Calculated properties

According to r2SCAN+rVV10, Y4IrTe3 (space group Cmmm) has a shear modulus μ of 32.9 GPa, an elastic modulus of 84.3 GPa, a Poisson ratio of 0.28, a crystal density of 6.84 g/cm3, an incompressibility K of 63.8 GPa and an elastic anisotropy (universal index) of 0.82.
At the r2SCAN meta-GGA level, Ti3C2O (space group C2/m) shows a shear modulus μ of 174 GPa, an elastic modulus of 424 GPa, a Poisson ratio of 0.22, a crystal density of 5.07 g/cm3, an incompressibility K of 250 GPa and an elastic anisotropy (universal index) of 0.00.
At the r2SCAN meta-GGA level, Ti5Ni4Ru (space group P4/mmm) shows a shear modulus μ of 52.8 GPa, an elastic modulus of 144 GPa, a Poisson ratio of 0.37, a crystal density of 7.04 g/cm3, an incompressibility K of 182 GPa and an elastic anisotropy (universal index) of 0.02.
At the r2SCAN+rVV10 level, cubic AgSc5Te8 (space group F-43m) shows a shear modulus μ of 13.2 GPa, an elastic modulus of 36.4 GPa, a Poisson ratio of 0.38, a crystal density of 5.12 g/cm3, an incompressibility K of 51.6 GPa and an elastic anisotropy (universal index) of 0.65.
At the r2SCAN meta-GGA level, LuAlO3 (space group Pnma) shows a shear modulus μ of 128 GPa, an elastic modulus of 323 GPa, a Poisson ratio of 0.26, a crystal density of 8.37 g/cm3, an incompressibility K of 221 GPa and an elastic anisotropy (universal index) of 0.19. As measured, it has a density of 8.34 g/cm³ (perovskite, single crystal).
According to r2SCAN meta-GGA, FePdGa2 (space group P4/mmm) has a shear modulus μ of 61.5 GPa, an elastic modulus of 161 GPa, a Poisson ratio of 0.31, a crystal density of 9.33 g/cm3, an incompressibility K of 139 GPa and an elastic anisotropy (universal index) of 0.39.
According to r2SCAN meta-GGA, monoclinic Na2O3Pd (space group C2/m) has a shear modulus μ of 63.1 GPa, an elastic modulus of 158 GPa, a Poisson ratio of 0.25, a crystal density of 5.04 g/cm3, an incompressibility K of 106 GPa and an elastic anisotropy (universal index) of 0.49. Measurements on Na2O3Pd (hexagonal, α-NaFeO2 type, R-3m) find a density of 4.92 g/cm³ (X-ray density, X-ray diffraction).
At the r2SCAN meta-GGA level, tetragonal K2O12P4Sr (space group I-4) shows a shear modulus μ of 23.5 GPa, an elastic modulus of 55.4 GPa, a Poisson ratio of 0.18, a crystal density of 2.84 g/cm3, an incompressibility K of 28.7 GPa and an elastic anisotropy (universal index) of 0.13. In experiments on it, the density is 2.838 g/cm³ (tetragonal, X-ray diffraction).
At the r2SCAN meta-GGA level, monoclinic Cu4Ni3Zn2 (space group C2/m) shows a shear modulus μ of 60.3 GPa, an elastic modulus of 162 GPa, a Poisson ratio of 0.34, a crystal density of 9.09 g/cm3, an incompressibility K of 172 GPa and an elastic anisotropy (universal index) of 1.9.
According to r2SCAN+rVV10, monoclinic C5H10ErNO8 (space group P21) has a shear modulus μ of 16.7 GPa, an elastic modulus of 44.5 GPa, a Poisson ratio of 0.33, a crystal density of 2.87 g/cm3, an incompressibility K of 42.6 GPa and an elastic anisotropy (universal index) of 0.91.
At the r2SCAN meta-GGA level, orthorhombic SSc7 (space group Cmcm) shows a shear modulus μ of 38.9 GPa, an elastic modulus of 97.2 GPa, a Poisson ratio of 0.25, a crystal density of 3.20 g/cm3, an incompressibility K of 64.5 GPa and an elastic anisotropy (universal index) of 0.28.
According to r2SCAN+U, monoclinic Cl6LiRb2V (space group C2/m) has a shear modulus μ of 10.2 GPa, an elastic modulus of 26.6 GPa, a Poisson ratio of 0.30, a crystal density of 2.92 g/cm3, an incompressibility K of 22.2 GPa and an elastic anisotropy (universal index) of 0.96.